Si(100)-(2×1):H, one H per surface dimer atom, reaction Si-H* + MoOCl4 → Si-MoOCl3* + HCl (ligand exchange on a hydrogen-ended surface), cell cross-section 1.18 nm² parallel to the surface by rev-vdW-DF2//r²SCAN+rVV10 (remark: not checked against measurements; a more strongly bound state lies off this path) => adsorption energy before reaction (negative if bound) -0.74 eV
H-covered Ge(110), reaction BCl3(g) + H* → BCl2* + HCl(g) (exchange with a surface group; the two bonds swap partners) at a surface Ge atom, cell cross-section 1.36 nm² parallel to the surface by ωB97M-V//r²SCAN+rVV10 (remark: not checked against measurements) => adsorption energy before reaction (negative if bound) -0.33 eV, ΔE_rxn from the separated reactants to the separated products 0.69 eV, E(adsorbed products) − E(separated reactants), before desorption 0.54 eV, desorption energy of the gaseous product 0.14 eV
β-Si3N4(0001) bearing 6.0 NH2 groups and 6.0 NH groups per nm², reaction N-H* + B2H6 → N-B2H5* + H2 (first ligand exchange), cell cross-section 1.50 nm² parallel to the surface by r²SCAN+rVV10 (remark: not checked against measurements) => adsorption energy before reaction (negative if bound) -0.33 eV, reaction energy for the lowest-energy site found, between separated reactants and separated products -1.26 eV
Si(001)-(2×1) with all other surface sites capped by H, reaction SiCl4(g) → SiCl3* + Cl* (dissociative adsorption) at the two atoms of one dimer (bare Ge and bare Ge), cell cross-section 2.36 nm² parallel to the surface by r²SCAN+rVV10 (remark: not checked against measurements) => adsorption energy before reaction (negative if bound) -0.42 eV, reaction energy from separated reactants to product -1.83 eV
α-quartz SiO2(0001) with 9.7 geminal silanols per nm², etch step (*O)SiF3 + HF(g) → *OH + SiF4(g) (HF breaking the last Si-O back bond, with a neighbouring group of the surface as the proton's relay; once the site has reacted with 1 HF), 1.44 nm² cell by ωB97M-V//r²SCAN+rVV10 with a CCSD(T) cluster correction (remark: not checked against measurements) => adsorption energy before reaction (negative if bound) -0.48 eV, ΔE_rxn (separated reactants → separated products) -0.23 eV, energy of the adsorbed products relative to the separated reactants, before desorption -0.62 eV, product desorption energy 0.39 eV
4H-SiC(0001) with one OH bonded to every surface silicon atom, etch step (*C)3Si(OH) + HF(g) → (*C)2SiF(OH) + *CH (HF breaking the Si-C back bond), computational cell spanning 0.98 nm² in the surface plane by rev-vdW-DF2//r²SCAN+rVV10 (remark: not checked against measurements; on the hexagonally stacked one of this polytype's two terraces) => reactant adsorption energy (negative if bound) -0.50 eV, product energy relative to the separated reactants 1.50 eV
Si(001)-(2×1) with all other surface sites capped by H, reaction SiH2Cl2(g) → SiH2Cl* + Cl* (dissociative adsorption; SiH2Cl goes to the Si atom and Cl to the Ga atom) at the two atoms of one dimer (bare Si and bare Ga), cell cross-section 2.36 nm² parallel to the surface by r²SCAN+rVV10 (remark: not checked against measurements) => adsorption energy before reaction (negative if bound) -0.46 eV, reaction energy from separated reactants to product -1.08 eV